Calculated properties

| Compound | Symmetry | System | Theory | Remark | Result |
|---|---|---|---|---|---|
| InAl5Sb6 | Pm | - | r2SCAN meta-GGA | - | cell length a 7.643 Å; b-axis lattice constant 4.417 Å; lattice constant c 10.81 Å |
| PdNiSn4 | No. 123 | (101)-oriented surface, 7.3 Å film | HSE06 hybrid DFT | - | calculated E_g 0.00 eV |
| Cu2CdSiSe3Te | No. 8 | (010)-oriented surface, 8.2 Å film | HSEsol | - | calculated E_g 2.23 eV |
| Bi4As3 | R-3m | Sb substituting for Bi (3-fold site), 1 in 16 | DFT-LDA | doubtful: it relaxed to a cell whose proportions differ from the given one's by over 8% | substitution energy 0.02 eV |
| ThCr2Si2-type BaRu2As2 | - | (101)-oriented surface, 11.8 Å film | WC | - | WF 4.21 eV |
| Ti4W4C5 | No. 160 | Zr substituting for Ti (Zr_Ti) (3-fold site), 1 in 8 | SCAN+rVV10 | doubtful: it includes the strain energy of another functional's geometry | substitution energy 0.36 eV |
| CdZn7Se2Te6 | No. 25 | neutral Zn monovacancy (V_Zn) (site 2 of 5), 32-atom cell, from the pure elements | r2SCAN+D3(BJ) | - | formation energy E_f 2.53 eV |
| L12 Pt3Sn | Pm-3m | Ti substituting for Sn, 1 in 8 | DFT (PBEsol) | - | electronic density of states near the Fermi level (within about 0.4 eV) 0.363 states/eV per atom |
| Mg4Ag5Bi | No. 123 | (110)-oriented surface, 7.1 Å film | r2SCAN+D4+SOC | - | electronic density of states near the Fermi level (within about 0.2 eV) 0.374 states/eV per atom |
| Al6Ge5 | No. 167 | Ag substituting for Ge (Ag_Ge) (6-fold site), 1 in 20 | HSE06 hybrid DFT | - | calculated E_LUMO − E_HOMO 0.000 eV |
| ZnSnAsSb | Cc | - | PET-OMAD-S (machine-learned potential) | - | average volume per atom 27.8 Å3/atom |
| Ba2AgGa4Ge3 | No. 115 | neutral Ba monovacancy (V_Ba), 30-atom cell | DFT (PBEsol) | - | electronic density of states near the Fermi level (within about 0.4 eV) 0.353 states/eV per atom |
| Nb5Mo | Cmmm | (010) surface, 13.7 Å film | DFT (PBEsol) | - | WF 4.60 eV |
| KMgTlSiTe4 | No. 23 | Ag substituting for Mg (Ag_Mg), 1 in 4 | DFT (PBEsol) | - | substitution energy 2.20 eV |
| Ga4PAsSb2 | No. 160 | neutral P monovacancy (V_P), 32-atom cell, from the pure elements | DFT (PBEsol) | doubtful: a label or description may not fit the structure that was computed | formation energy E_f 2.15 eV |
| MgCdSe2 | No. 122 | - | SCAN+rVV10 | doubtful: it includes the strain energy of another functional's geometry | enthalpy of formation -1.05 eV atom⁻¹ |
| YTiSi2O7 | No. 5 | - | HSE06 hybrid DFT | - | cell length a 6.625 Å; b-axis lattice constant 8.609 Å; lattice constant c 4.648 Å |
| AuSn5Sb4 | No. 139 | - | BEEF-vdW | - | electronic density of states near the Fermi level (within about 0.4 eV) 0.504 states/eV per atom |
| Ru2Te3 | No. 148 | - | HISS | - | calculated E_g 0.00 eV |
| YScCu | No. 129 | - | HSE06 hybrid DFT | doubtful: it includes the strain energy of another functional's geometry | enthalpy of formation -0.16 eV atom⁻¹ |
| Ta2MoCo9 | No. 164 | neutral Ta monovacancy (V_Ta), 36-atom cell | r2SCAN meta-GGA | - | mean outward NN displacement Δr around the defect -0.064 Å; maximum host-atom displacement Δr_max 0.069 Å |
| SnGe5C2 | No. 1 | neutral Ge antisite on the C site (Ge_C) (next to 4 Ge), 32-atom cell, from the pure elements | DFT (PBEsol) | - | formation energy E_f -1.41 eV |
| Zr4NbZn5 | P4/mmm | (110) surface, 7.1 Å film | r2SCAN meta-GGA | - | mean nearest-neighbor separation 2.753 Å; slab thickness between the outermost nuclei 5.074 Å; minimum atomic pair distance r_min 2.554 Å |
| Ni2CuAl4 | No. 166 | - | MACE-MPA-0 (machine-learned potential) | - | polycrystalline shear modulus in the Voigt-Reuss-Hill approximation 66.98 GPa; isotropic Young's modulus in the Voigt–Reuss–Hill (VRH) scheme 172.2 GPa; elastic stiffness c11 239.4 GPa; elastic stiffness c12 97.81 GPa; elastic stiffness c13 72.16 GPa; elastic stiffness c33 244.5 GPa |